DFT results

DFT (LDA) predicts that Al12As9Sb2P [Pm] (remark: doubtful: it includes the strain energy of another functional's geometry) has an energy of mixing ΔE_mix (reference states: Al4As3Sb and Al4As3P, both in space group Pmm2) of 3.973 meV per atom.

DFT (PBEsol) gives orthorhombic Y3AsP2 [Immm] a density ρ of 4.949 g cm⁻³, a ⟨d_NN⟩ of 2.806 Å, an a-axis lattice constant of 3.994 Å, a unit-cell parameter b of 5.654 Å, a c-axis lattice parameter of 11.99 Å and an As–neighbour distance averaged over the 6 closest atoms of 2.850 Å.

DFT (PBEsol) predicts that tetragonal Ni2Cu (1 0 0) [I4/mmm] (3.7 Å thin film) has a total magnetic moment per atom of 0.5 μB/atom.

DFT (PBEsol) gives orthorhombic Y2Ni2Al [Immm] a density of states N(E) averaged over approximately E_F ± 0.2 eV of 0.737 states/eV per atom.

LDA (VWN) predicts that fcc Ru has a density of states N(E) averaged over approximately E_F ± 0.4 eV of 1.010 states/eV per atom.

HSE06@PBE predicts that hexagonal GeO2 (0001) (7.7 Å thin film) has a valence band maximum below the vacuum level of 9.6 eV.

In experiments on bulk CaCl2 (Pnnm), the band gap is 10.5 eV (single crystal, XPS and quantum yield). HSE06@PBE predicts that a nanosheet of rhombohedral CaCl2 [R-3m] (layer count 2) has a theoretical band gap of 7.2 eV.

rSCAN gives chalcopyrite BeSiN2 (1 1 0) [I-42d] (5.8 Å thin film) a CBM depth below vacuum of 3.1 eV.

HSE06@PBE predicts that tetragonal GaAlN2 (1 1 0) [P4/mmm] (4.1 Å thin film) has a valence band maximum below the vacuum level of 5.2 eV.

DFT (LDA) gives S substituting for N (next to 3 Al and 3 Sc) in ScInAlN3 [P3m1] (1 in 12) an a-axis lattice constant of 3.136 Å, a c-axis lattice parameter of 7.694 Å, an average distance from the dopant site to its 6 nearest neighbors of 2.343 Å and a ΔV_atom/V_atom of 4.877 %.

DFT (PBEsol) predicts that orthorhombic Nb2AsP (1 0 0) [Imm2] (10.1 Å thin film) has a work function of 4.6 eV.

CHGNet 0.3.0+D3(BJ) (machine-learned potential) predicts that orthorhombic HfGeO4 (1 0 0) [Cmmm] (13.1 Å thin film) has a surface energy per unit area of 1.0 J/m^2.

DFT (PBE) predicts that rhombohedral In3Ga2PAs4 [R3m] has a volume per atom of 27 Å^3/atom.

DFT (PBEsol) gives face-centered cubic Ir (0 0 1) (3.8 Å thin film) a surface energy per unit area of 3.3 J/m^2.

revPBE predicts that rhombohedral Li3Ga2 (0001) [R-3m] (9.2 Å thin film) has a work function of 3.8 eV.

DFT (PBE) gives NbRuO4 [P21/c] a density of states N(E) averaged over approximately E_F ± 0.4 eV of 0.544 states/eV per atom, a spin polarization P close to the Fermi level of -48.38 % and a max. atomic spin moment m_s of 0.708 μ_B.